DFT results

the gas-phase reaction As(OSiMe3)3 → As(OSiMe3)2 + OSiMe3 was studied in CCSD(T)//PBE0-D3(BJ) (remark: not checked against measurements), where its reaction enthalpy for bond cleavage at 298 K equals 405.6 kJ mol⁻¹.
perovskite SrTiO$_{3}$ with 4 Sr replaced by Ba in a supercell of 8 formula units (one quasi-random cell, (110) film at +2% biaxial strain, space group Cc, pseudocubic axes a ≤ b) was studied in r²SCAN+rVV10 (remark: not checked against measurements; for one orientation of the dopants; omits the quantum motion that keeps real SrTiO3 non-polar; includes local shifts around the defects), where its average a-axis polar displacement of titanium atoms equals 0.094 Å, its b component of the average Ti polar displacement equals 0.094 Å and its average polar displacement of Ti along c equals 0.138 Å.
Within transition-state theory on r²SCAN+rVV10, tricarbonyl(trimethylenemethane)ruthenium adsorbed on a full inhibitor layer of (dimethylamino)trimethylsilane (bound by SiMe3(NMe2) + H* → SiC3H9* + C2H7N; 2.5 per nm²) on a-HfO$_{2}$ with a surface OH coverage of 6.7 per nm² (at a gas pressure of 10 Pa, in a 1.19 nm² simulation cell) (remark: not checked against measurements; one patch of a glass that a learned potential made; with estimated vibrations) is found to have a log10(θ) at adsorption-desorption equilibrium for the intact molecule, 250 °C, reactions ignored of -7.5.
Within LDA, Hf$_{0.5}$Zr$_{0.5}$O$_{2}$:Ca (Pca2₁, 3.12% cation-site substitution, 1.56% of O sites vacant for charge balance) ((001) thin film, in-plane biaxial strain +2%, one Zr$_{16}$Hf$_{15}$CaO$_{63}$ quasirandom supercell, homogeneous ferroelectric switching with the path passing through the tetragonal polymorph) (remark: not checked against measurements; the tetragonal structure is no minimum here, so the path may pass by others) is found to have an E$_{reversed}$ − E$_{initial}$ (dopants fixed in place) of 12.6 meV per formula unit and a switched charge density along c divided by two (P$_{s}$) of 46.1 μC cm⁻².
The reaction Hf(MeCp)2Me(OMe) → C14H19HfO* + H* (by C-H scission; Hf(MeCp)2Me(OMe) = methoxo(methyl)bis(methylcyclopentadienyl)hafnium) at a full inhibitor layer of ethanol (bound by EtOH → C2H5O* + ½ H2; 5.7 per nm²) on bare Ru(0001) (1.57 nm² cell, gas at 10 Pa) was studied in transition-state theory on optB88-vdW//r²SCAN+rVV10 (remark: not checked against measurements; an unconfirmed saddle; with estimated vibrations), where its Arrhenius activation energy of the reaction from the adsorbed state at 250 °C equals 1.60 eV, its log10 of the surface reaction rate constant relative to the adsorbed state, k in s⁻¹, T = 250 °C equals -4.9, its common logarithm of the rate coefficient for the reverse process (per second) at 250 °C equals 9.5 and its base-10 logarithm of the reactive sticking coefficient, 250 °C equals -16.7.
The reaction O-H* + SiHCl3 → O-SiHCl2* + HCl (first ligand exchange) on OH-terminated amorphous SiO$_{2}$ (4.1 OH/nm²) (1.45 nm² simulation cell) was studied in transition-state theory on rev-vdW-DF2//r²SCAN+rVV10 (remark: r2SCAN+rVV10 missed its lab check on barriers; one patch of a glass that a learned potential made), where its log₁₀ of the first-order rate constant for reaction from the adsorbed state, in s⁻¹, at 300 °C equals 3.2 and its log₁₀ of the first-order rate constant for reaction from the adsorbed state, in s⁻¹, at 400 °C equals 4.4.
Within r²SCAN+rVV10, the band of the rock of NH2 bonded to Al and N (mixed with the twist of NH2 bonded to Al and N; one mode per cell) at the reacting site after the step N2H4(g) → N2H3* + H* (at two bonded surface atoms (bare Al and bare N)) on clean AlN(10-10) (slab model with a cell area of 1.2 nm²) (remark: not checked against measurements; the product may have lower forms) is found to have an IR intensity per cell with the field normal to the surface of 0.1 km/mol.
A Ga atom (with a share of the trapped electrons; neighbours O at 1.89, 1.89 and 2.02 Å; nearest metal Zn at 2.38 Å; 1.96 Å from the defect) at an O vacancy (charge 0; the missing O was bonded to 1 In, 1 Ga and 2 Zn; nearest metals Zn at 1.5 Å, Ga at 2.0 Å, Zn at 2.3 Å, In at 2.9 Å and Ga at 3.3 Å) in non-crystalline InGaZnO$_{4}$ was studied in LAK on r²SCAN geometries (remark: such values missed their lab check; a learned potential made the glass; the sign means little, as η is near 1), where its NQCC C_Q for Ga-71 equals -28.9 MHz and its asymmetry η$_{Q}$ of the quadrupole coupling tensor equals 0.94.
Within PBEsol, a freestanding NW (wire axis ∥ [100], D = 0.55 nm) of CoAl (Pm-3m, #221) (6 atoms per unit cell, composition Al$_{3}$Co$_{3}$) (remark: this method missed its lab check on elements' work functions) is found to have a Φ of 4.16 eV.
the gas-phase reaction Si(CH3)3(NHSi(CH3)3) + SiF(OH)(OSiH3)2 → Si(CH3)3(OSiF(OSiH3)2) + Si(CH3)3(NH2) (second reactant: a molecular model of a silanol beside a fluoride; surface modeled: silica) was studied in transition-state theory with Eckart tunneling on r²SCAN-D4//ωB97X-D3(BJ) (remark: not checked against measurements), where its log10 k$_{HPL}$ at 100 °C (k in cm³/molecule/s) equals -25.7, its log10 k$_{HPL}$ at 200 °C (k in cm³/molecule/s) equals -24.2, its log10 k$_{HPL}$ at 300 °C (k in cm³/molecule/s) equals -23.2 and its log10 k$_{HPL}$ at 400 °C (k in cm³/molecule/s) equals -22.5.
Within r2SCAN, diffusion of the interstitial H along the Σ7 (321)[-111] symmetric tilt grain boundary in diamond-cubic Si (q = +1 e) (remark: not checked against measurements; no finite-size charge correction) is found to have an activation energy for migration along [-111] of 0.94 eV, an activation energy for migration along [1-45] of 0.99 eV and a lowest-direction migration energy relative to bulk of 0.46 eV.
Within optB88-vdW//rev-vdW-DF2, H$_{2}$/MoSi$_{2}$(110) (tetragonal phase, Mo/Si-terminated) (remark: the same calculation in rev-vdW-DF2 missed its lab check on binding energies) is found to have a ΔG$_{ads}$ (harmonic approximation, 200 °C, 10 Pa) of 0.42 eV, a ΔG$_{ads}$ (harmonic approximation, 300 °C, 10 Pa) of 0.62 eV and a ΔG$_{ads}$ (harmonic approximation, 400 °C, 10 Pa) of 0.81 eV.
Within r²SCAN+rVV10, the etch step *MoO + *F → MoOF(g) (the Mo is an adatom, and takes F from the terrace) on Mo(110) + 3.6 F nm⁻² (terrace) (in-plane supercell area: 1.12 nm2) is found to have a Mo-F separation at the saddle point (bond formed in the reaction) of 2.40 Å, a r‡(Mo-F), shorter of two cleaved bonds of 2.50 Å, a r‡(Mo-F), longer of two cleaved bonds of 2.85 Å and a minimum possible magnitude of the TS imaginary frequency of 149 1/cm.
Within optB88-vdW//rev-vdW-DF2, the reaction SiH3N(CH3)2* → SiH2N(CH3)2* + H* on Si-terminated ZrSi2(021) (axes c < a < b) (remark: not checked against measurements) is found to have a ΔE$_{rxn}$ (species adsorbed separately) of -0.87 eV.
the reaction AlH2* + CuI* → AlH2I* + Cu* on Al-terminated θ-CuAl2(001) was studied in RPBE//rev-vdW-DF2 (remark: this method puts whole depositions too far uphill; the surface itself rearranges), where its ΔE$_{rxn}$ (species adsorbed separately) equals 0.37 eV.
An H atom (of a hydroxyl; nearest O at 1.007 and 1.65 Å; its O has Ga at 1.88 Å (which has 4 O), In at 2.14 Å (5 O)) at interstitial H (charge +1; as a hydroxyl; nearest metals Ga at 2.4 Å, In at 2.7 Å, In at 2.7 Å, Ga at 3.0 Å and Zn at 3.3 Å) in amorphous InGaZnO_x (In/Ga/Zn molar ratio 1/3/2) was studied in r2SCAN (remark: such values missed their lab check, which had only other elements; a learned potential made the glass), where its ²H QCC (C_Q) equals 0.177 MHz and its asymmetry η$_{Q}$ of the quadrupole coupling tensor equals 0.08.